Simulation summary

According to PBE0, CdLi2Te2 (P2_1/m) (at 0.5 gigapascals) has a calculated E_g of 2.0 eV. According to MS2, Au2MnSn (Fm-3m) (-1.5% strain applied along the [111] axis) has an average DOS within approximately ±0.2 eV of the Fermi level of 0.264 states/eV per atom, a Fermi-surface average of v_F of 8.937 10⁵ m/s, a spin polarisation of the electronic states near the Fermi level of -29.09 %, a maximum local spin moment of 3.977 Bohr magnetons, a strain energy of 1.338 meV atom⁻¹ and an axial stress under uniaxial loading (tensile positive) of -1.715 GPa. According to PET-OMat-S+D3(BJ) (machine-learned potential), MgAl2S4 (R-3m) has an elastic stiffness c44 of 15.20 GPa and a ν (Hill average) of 0.269. At the PBEsol level, Cl6SnZn (R-3) shows a V/N of 23 Å3/atom. According to PBEsol, Li4CrFe3O8 (P2/m) (-2.4% biaxial strain in the (001) plane, other dimensions held) has an average DOS within approximately ±0.4 eV of the Fermi level of 0.523 states/eV per atom, a spin polarisation of the electronic states near the Fermi level of -47.39 % and a maximum local spin moment of 2.528 Bohr magnetons. According to PBEsol, FeHf2Ir3 (Cmmm) (under uniaxial strain of +1.5% in the [001] direction, other dimensions fixed) has a nearest-neighbor distance averaged over all atoms of 2.713 Å, a shortest Ir–X distance (X in the first shell) of 2.676 Å and a maximum first-shell bond length around iridium of 2.951 Å. At the HSE06+D3 level, OsO4 (I-42m) (at 4 GPa) shows a dilatation ΔV/V of -21.20 %. According to HSE06+D3, Br4LiY (P2/m) (+1% strain applied along the [010] axis) has a V/N of 31 Å3/atom. At the optB86b-vdW level, Fe2MnSn (P4/mmm) (remark: doubtful: it includes the strain energy of another functional's geometry) shows an E_form of 0.1 eV atom⁻¹. According to r2SCAN, SbSc4SeTe2 (I4/mmm) has a density of 5.418 g/cm³, a nearest-neighbor distance averaged over all atoms of 2.851 Å, a lattice parameter along the a axis of 5.804 Å, a length of lattice vector c of 11.57 Å and an average of the 6 shortest interatomic distances from the Sb site of 2.936 Å. At the MACE-MPA-0+D3(BJ) (machine-learned potential) level, Cu4SSb4Se3Te4 (Pm) (-3% equibiaxial strain in (001), other strain components zero) shows a strain energy of 14.81 meV atom⁻¹ and an average in-plane normal stress (+ tensile, − compressive) of -3.447 GPa. According to MS-B86bl, Sc2PtAl4Ge2 (I4/mmm) has a calculated E_g of 0.0 eV.